Ir8BaP4 (space group No. 87)
functional: PET-OMat-S (machine-learned potential)
Voigt–Reuss–Hill shear modulus: 71.66 GPa
E_Hill: 192.0 GPa
elastic stiffness c11: 298.5 GPa
elastic stiffness c12: 163.4 GPa
elastic stiffness c13: 155.3 GPa
elastic stiffness c33: 256.6 GPa

B2 AlNi
functional: HSE03
DOS near EF (about ±0.4 eV): 0.314 states/eV per atom

Ti8TaW27 (space group P3m1)
functional: DFT (r2SCAN)
DOS near EF (about ±0.4 eV): 0.714 states/eV per atom

ZrSnO4 (space group I-4m2)
functional: hybrid DFT (HSE06)
cell parameter a: 3.958 angstrom
unit-cell edge length c: 10.70 angstrom
mass density: 5.429 g/cm^3
average nearest-neighbor distance: 2.053 angstrom
minimum nearest-neighbour distance: 2.044 angstrom

PtSbAs (space group No. 198)
functional: PET-MAD-S 1.6 (machine-learned potential)
volume per atom: 20.6 Å3/atom

(10-11)-oriented HfCaO3 surface (space group No. 148), slab thickness = 9.1 Å
functional: hybrid DFT (HSE06)
calculated direct gap Eg,dir: 4.902 eV

(001)-oriented Ni6Ir2Mn surface (space group No. 2), slab thickness = 5.4 Å
functional: DFT (PBEsol)
remark: not the ground state
calculated VBM–CBM gap: 0.00 eV

Nb3SBr7 (space group No. 156), atomically thin sheet, layer count 3
functional: optB88-vdW
remark: doubtful
work function φ: 6.10 eV

(11-20)-oriented Mg4SeTe3 surface (space group No. 160), slab thickness = 11.2 Å
functional: DFT (PBEsol)
E_vac − E_CBM: 3.47 eV

(010)-oriented La5BaSb6 surface (space group No. 12), slab thickness = 13.9 Å
functional: DFT (PBEsol)
remark: doubtful: this method may have relaxed the cell to another structure than the given one
work function φ: 3.68 eV

(11-20)-oriented Zn2Cd2MgSe5 surface (space group No. 160), slab thickness = 8.3 Å
functional: HSE03
valence band maximum below the vacuum level: 6.27 eV

(010)-oriented Al3Fe3Mn2 surface (space group No. 71), slab thickness = 5.9 Å
functional: DFT (PBEsol)
remark: doubtful
magnetization M: 0.54 Bohr magnetons per atom